Computed values

Crystal  Space group  Case  Theory  Remark  Result
O vacancy with 2 added H atoms near the amorphous Al$_2$O$_3$/bixbyite In$_2$O$_3$(001) interface  -  site in bixbyite In$_2$O$_3$, depth 7.3 Å, origin at interface 1  DFT-r2SCAN  one site in one model; the passivant doesn't stay bonded at the defect; an unsure charge correction; the same calculation in HSE06 missed its lab check  thermodynamic charge transition level ε(+4/+2) above the valence-band maximum of bixbyite In$_2$O$_3$ 1.48 eV
flake-C10 adsorbed on Ru(0001)  -  flake-C10: two fused rings of six bare carbon atoms  optB88-vdW//rev-vdW-DF2  the same calculation in rev-vdW-DF2 missed its lab check  formation energy relative to CH$_4$(g) and H$_2$(g) 16.66 eV
NH$_3$ on O-terminated TiN(111), with 1 ML O in the next-layer N sites and 1/3 of the O atoms capped by H  -  adsorbed as the whole molecule, 1.08 per square nanometre  vdW-DF2  not checked against measurements; an idealized termination  ΔE$_{ads}$ (negative means binding) -0.58 eV
α-gallium mononitride  -  Zn$_\text{Ga}$-B$_\text{Ga}$ complex, charge -1, C1 symmetry, local vibrational mode: the 2nd highest of 8  DFT-r2SCAN  may lie within the host's longitudinal optical band  polar angle θ of the displacement relative to c (defect B) 39 degrees
SrNb$_4$O$_6$  P4/mmm  r2SCAN lattice parameters and atomic positions  LAK  -  product of bulk resistivity and electron mean free path for current along a, with constant mean free path 18.4 ×10⁻¹⁶ Ω m²; ρλ along the c axis at constant λ 836 ×10⁻¹⁶ Ω m²; product of bulk resistivity and electron mean free path ρ$_{0λ}$ (constant λ, conductivity averaged over directions) 27.3 ×10⁻¹⁶ Ω m²
rutile TiO2 with 1 Dy for Ti and 1 interstitial H in 8 formula units  -  lowest arrangement found, stress-free, space group P1, the ideal rutile cell's axes a ≤ b  r2SCAN+rVV10  not checked against measurements; undoped rutile TiO2 comes out much too soft; includes local shifts around the defects  mean Ti polar displacement along the a axis 0.078 Å; b component of the average Ti polar displacement 0.050 Å; average Ti polar off-centering along c 0.012 Å
methyl-terminated OSG (SiCOH) with Me/Si = 1.0 (Si$_{22}$C$_{22}$O$_{33}$H$_{66}$ cell)  -  reaction Si-CH3 + H2O → Si-OH + CH4 of one molecule with one Si-CH3 bond, at one 1.83 Å bond picked for a low product, with the attacked Si bonded to 3 O and 1 C, and the leaving C to 3 H and 1 Si at angles of 108°, 111° and 113° to the bond, in the product  r2SCAN+rVV10  the glass is a bond-switching model  separation between the Si under attack and the incoming molecule's O 1.62 Å
AlN in the NaCl (B1) structure containing 4.17% calcium and 4.17% silicon on the metal sites  -  stress-free, Al$_{44}$Ca$_2$Si$_2$N$_{48}$ SQS supercell, one configuration  DFT (LDA)  not checked against measurements  a lattice parameter 4.043 Å
copper dialuminide  I4/mcm  germanium diffusing by the vacancy mechanism, Al-site species + V_Al pair, chemical-potential range cut off by elemental precipitation or spontaneous vacancies, stability against other compounds not imposed  RPBE on r2SCAN geometries  the same calculation in r2SCAN missed its lab check; diffusion in real samples may be far faster  diffusion activation energy at the equilibrium vacancy concentration under Cu-rich conditions 1.57 eV; diffusion activation energy at the equilibrium vacancy concentration under Al-rich conditions 1.80 eV
Cu_Al at the Σ5(310)[001] STGB in NiAl (CsCl structure)  -  GB solute coverage = 1.29 atoms nm⁻²  PBEsol + Landauer transport  the same calculation in r2SCAN missed its lab check on pure metals' clean boundaries; may not be converged  RA_doped − RA_clean -0.021 fΩ m²; specific resistance 0.535 fΩ m²; R̄ 35.0 %; Landauer G/A 0.6543 ×10¹⁵ S/m²
Hf in place of one Si atom 3.0 Å below the Co/Si-terminated CoSi(100) surface  -  -  r2SCAN+rVV10 on rescaled rev-vdW-DF2 geometries  the same calculation in rev-vdW-DF2 missed its lab check on pure metals; the slab may have a lower magnetic state  E$_{seg}$ (vs. equivalent site 4.4 Å deep, negative when this site is preferred) -0.16 eV
V_Ru in a-Ru$_{50}$Ti$_{50}$  -  mean value over the sites sampled  PBEsol on r2SCAN geometries  not checked against measurements; a learned potential made the glass; sites were chosen for an easy hop of the host's atom  formation energy referenced to bulk Ru 1.52 eV
amorphous oxide with a metal composition of In:Ga:Zn = 2:1:2  -  Ga atom (bonded to 4 O; 3.51 Å from the defect) at an O vacancy holding one H (charge -1; as H on metal; the missing O was bonded to 1 In, 1 Ga and 1 Zn; nearest metals Ga at 1.8 Å, Zn at 2.0 Å, In at 2.5 Å, Zn at 3.0 Å and Zn at 3.3 Å)  DFT-r2SCAN  not checked against measurements; a learned potential made the glass; it may ionize in a larger cell; metals trap two of the electrons, and in HSE06 such forms are almost never as stable as charge +1; includes a lasting rearrangement of the glass; without the cell's charged background, about 0.2 eV higher per unit of positive charge; with the core hole its sign may differ  Ga 1s XPS binding energy shift (initial-state approximation) referenced to the mean of all Ga sites in the defect-free film 0.33 eV; initial-state chemical shift of the Ga 1s XPS binding energy from the same atom's defect-free value 0.27 eV
Ir(111) (clean surface)  -  C atom (bonded to 2 C and N, and to Ir of the surface) of intact adsorbed aniline, adsorbate coverage of 0.98 per nm²  RPBE ΔSCF on r2SCAN+rVV10 geometries  not checked against measurements  core-level C 1s binding-energy shift (relative to C bonded to N and 2 C in gaseous aniline, after adding the adsorbate-free surface's work function) -0.10 eV
the intrinsic stacking fault on (111) in a random fcc Ag0.917In0.083 alloy  -  without segregation  DFT-r2SCAN  rough  fault-normal dilatation 0.02 Å
Si-terminated IrSi(011) slab with one Hf atom substituted for Si in its uppermost atomic plane  -  indexed with b < a < c  RPBE on rescaled rev-vdW-DF2 geometries  the same calculation in rev-vdW-DF2 missed its lab check on pure metals; reference state: a whole plane shifted sideways, so it may depend on the slab's size  E$_{seg}$ (vs. equivalent site 4.5 Å deep, negative when this site is preferred) -0.29 eV
ZnInGaO4  R3m  Sb on Zn's site, ordered model, charge +1  DFT-r2SCAN  -  5th shortest Sb–O interatomic distance 2.38 Å; bond-stretching force constant k between Sb and its 5th closest O atom -0.8 eV/Å²
bare Cu(111) versus methylated amorphous SiO2 (a model of SiOCH), with 2.8 Si-CH3 and 1.4 OH per nm²  -  initial uptake of bis(cyclopentadienyl)ruthenium after the inhibitor pyridine (100 Pa; a full layer wherever it stays), precursor at 10 Pa  transition-state theory on r2SCAN+rVV10 (no better than guessing on published processes)  this method missed its lab check on sticking probabilities; first steps on ideal surfaces, not a film's selectivity; one patch of a glass that a learned potential made; the slab may have a lower form; this approach missed its lab check on selectivity; uptake on Cu(111) is rough; uptake on SiOCH may be too low  log10 of the uptake rate ratio of Cu(111) to SiOCH at 150 °C -27.7; log10 of the uptake rate ratio of Cu(111) to SiOCH at 250 °C -23.2; log10 of the uptake rate ratio of Cu(111) to SiOCH at 350 °C 11.1
hydrogen interstitial near the heterointerface of an amorphous Al$_2$O$_3$ film on amorphous In$_3$GaZn$_2$O$_8$  -  0.5 Å deep in the amorphous In$_3$GaZn$_2$O$_8$ measured from interface #1, number of bonds: 1 to O for charge +1 e, 1 to Ga and 1 to Zn for charge -1 e  DFT-HSE06  one site in one model; shallow levels aren't counted  most stable charge state over the full E$_F$ range of the a-In$_3$GaZn$_2$O$_8$ bandgap 1 e
aqueous conversion of [Ce(OH)(H2O)7]³⁺ (dodecahedral, singlet) to [Ce(OH)(H2O)6]³⁺ (pentagonal bipyramidal, singlet)  -  equation balanced using liquid H2O  PBE0-D3(BJ)/SMD//B3LYP-D4 with no outer waters  not checked against measurements  standard Gibbs free energy change at 25 °C 8.0 kJ mol⁻¹
SiOCH, modeled as methylated amorphous SiO$_2$ with 2.8 Si-CH$_3$ and 1.4 OH per nm²  -  reaction C4H7O2* + H* → nPrCOOH at a full inhibitor layer of butanoic acid (bound by nPrCOOH + OH* → C4H7O2* + H2O; 0.7 per nm²), simulation cell cross-section 1.45 nm²  rev-vdW-DF2//r2SCAN+rVV10  r2SCAN+rVV10 missed its lab check on layers' densities and losses; one patch of a glass that a learned potential made; the products lie above the transition state; the saddle may be that of another motion; the slab may have a lower form  reaction barrier 0.56 eV
the gas-phase dissociative ionization e⁻ + WF3(OH) → WF3 + OH⁺ + 2 e⁻  -  -  r2SCAN-D4//ωB97X-D3(BJ)  not checked against measurements; a ground state's spin is unsure  thermodynamic threshold energy at 0 K 17.60 eV
the reaction Mo(N(CH3)2)4(NH2)* → Mo(N(CH3)2)4(NH)* + H* on Mo/N-terminated β-Mo2N(001)  -  -  harmonic transition-state theory on rev-vdW-DF2  this method missed its lab check on barriers  log10 of the rate constant of the forward reaction in s⁻¹ at 200 °C 2.7; log10 of the rate constant of the forward reaction in s⁻¹ at 300 °C 4.5; log10 of the rate constant of the forward reaction in s⁻¹ at 400 °C 5.8; lg(k$_{rev}$/s⁻¹) at 300 °C, site-normalised, unit coverages -1.4
gas-phase dissociative ionization e⁻ + GaCpMe → GaMe⁺ + Cp + 2 e⁻  -  -  B2GP-PLYP-D3(BJ)//ωB97X-D3(BJ)  not checked against measurements  thermodynamic threshold energy at 0 K 9.09 eV
bimolecular gas-phase insertion step SiH$_2$ + Ta(CH$_3$)$_3$Cl$_2$ → Ta(SiH$_2$Cl)(CH$_3$)$_3$Cl  -  -  ωB97X-D3(BJ)  -  d(Ta-Cl) for the reacting bond of reactant 1 2.33 Å; Mayer bond index for the Ta-Cl bond that reacts in the first reactant 1.11; Hirshfeld charge q_Ta in reactant 1 0.68 e
the gas-phase dissociative electron attachment e⁻ + AlMe2Br → AlMeBr + CH3⁻  -  -  ωB97M-V//ωB97X-D3(BJ)  not checked against measurements  thermodynamic threshold energy at 0 K 3.55 eV
aqueous cleavage of the Si-O bond of Si-OH at a corner of the cube Si8O12, whose other corners bear H (a cluster model of SiO2) by HF  -  3 additional explicit H₂O, etchant at 1 mol L⁻¹, associative reaction path  r2SCAN-D4/SMD//B3LYP-D4  this method missed its lab check; the change with temperature is unreliable  log10(k$_{Eyring}$/s⁻¹) per bond at 80 °C with 1 mol/L etchant 4.3
clean m-ZrO$_2$(-111)  -  N atom (bonded to O of the surface) of reacted NF3 (split into NO (with O from the slab, with no bond to the surface) and 3 × F (on Zr)), adsorbate coverage of 0.75 per nm²  r2SCAN+rVV10  other products may be lower  d(N–O_surf) 1.09 Å; z coordinate relative to the highest non-hydrogen atom of the slab without adsorbate 1.7 Å
NiSi2  -  B step (close-packed, with a triangular microfacet) on the (111) surface, fluorite structure, unreconstructed, terrace ending in a whole Si-Ni-Si layer, one layer high, from the vicinal (221) surface with terraces 11.0 Å wide, third lowest-energy edge termination in PBEsol at midway chemical potentials, whose least coordinated atom is Si with 4 neighbours, with 1 more Si atom per period than the crystal and its terraces would have  RPBE on rescaled PBEsol geometries  such dipoles came out smaller than the few measured ones  step dipole moment per repeat unit (positive when it reduces the work function) -0.302 D
gas-phase reaction between RhCl(CO)$_2$ and CH$_3$ yielding Rh(CO)$_2$ and CH$_3$Cl by abstraction  -  -  PW6B95-D3(BJ)//ωB97X-D3(BJ)  the same calculation in ωB97M-V missed its lab check on activation energies  enthalpy barrier at 298 K with respect to the free reactants on the doublet potential energy surface 20.9 kJ mol⁻¹
a 6-atom Cu cluster on bare rutile TiO2(110)  -  lowest form found, unreacted with the surface  rev-vdW-DF2  the same calculation in r2SCAN+rVV10 missed its lab check; depends on the slab's thickness  energy gain per atom on clustering of isolated adatoms (positive if clustering is favourable) 0.65 eV; E$_{detach}$ (one atom to an isolated adatom) 0.58 eV; excess energy per atom relative to the bulk metal 1.12 eV; average energy per atom needed to remove all atoms of the cluster from the surface to vacuum as free atoms 2.48 eV; E_4 + E_2 − E$_N$ (adsorbed clusters, N the total number of atoms) 1.35 eV; E_3 + E_3 − E$_N$ (adsorbed clusters, N the total number of atoms) 1.13 eV
Ruddlesden-Popper form of Sr$_5$Ti$_4$O$_{13}$  -  (001) film at 0% biaxial strain, space group Ccce, the ideal Ruddlesden-Popper cell's axes a ≤ b  DFT (LDA)  the same calculation in r2SCAN+rVV10 missed its lab check; functionals disagree on whether it's polar; r2SCAN+rVV10 missed a lab check of how strain shifts anatase's soft mode  a-axis soft-mode frequency 60 cm⁻¹; soft-mode frequency along the b axis 60 cm⁻¹; frequency of the c-polarised soft phonon 180 cm⁻¹; soft-mode fraction of the ionic dielectric constant along a 0.20; soft-mode dielectric strength normalised to the sum over all polar phonons (E ∥ b) 0.20; fraction of the c-axis ionic permittivity due to the soft mode 0.14